{"compound": "BN3Sc2", "space_group": "#12", "method": "HSE", "ΔEf [eV per atom]": -1.05}
{"compound": "Ir3WO8 (iridium tungsten oxide)", "space_group": "#71", "method": "TPSS", "remark": "doubtful: it includes the strain energy of another functional's geometry", "ΔEf [eV per atom]": -1.04}
{"compound": "Cd5S4Se", "space_group": "#160", "system": "under an applied pressure of 6 GPa", "method": "PET-OMat-S (machine-learned potential)", "volume [A^3/atom]": 24.5}
{"compound": "Ga2Li2S3Se", "space_group": "#5", "method": "GGA-PBEsol", "hole conductivity effective mass (directional harmonic mean) [m_0]": 0.551, "Hill shear modulus [GPa]": 20.47, "E_Hill [GPa]": 53.26, "ω_max(Γ) of the simulation cell [1/cm]": 379.1, "mixing energy relative to LiGaS2 and LiGaSe2 in the I-42d structure [meV atom⁻¹]": 2.790, "Poisson's ratio (Voigt–Reuss–Hill average)": 0.301}